Calculated properties

YOsB2(011) in Pnma, #62 by r²SCAN → E_surf 2.11 J m⁻²